First-principles data

NiPt in P4/nmm / r²SCAN / interband ε2 (0.5 eV) 109 / interband ε2 (0.75 eV) 71 / interband ε2 (1 eV) 47 / interband ε2 (1.25 eV) 34 / interband ε2 (1.5 eV) 30 / interband ε2 (2 eV) 18
Cr5Rh in Cmmm / r²SCAN / interband ε2 (0.5 eV) 47 / interband ε2 (0.75 eV) 26 / interband ε2 (1 eV) 31 / interband ε2 (1.25 eV) 34 / interband ε2 (1.5 eV) 32 / interband ε2 (2 eV) 23
Y2CuAgGa2 in P3m1 / r²SCAN / interband ε2 (0.5 eV) 52 / interband ε2 (0.75 eV) 60 / interband ε2 (1 eV) 35 / interband ε2 (1.25 eV) 21 / interband ε2 (1.5 eV) 17 / interband ε2 (2 eV) 14
Ag3BrCl3 in P21/m / r2SCAN+rVV10 / interband ε2 (3 eV) 0.30 / interband ε2 (5 eV) 2.2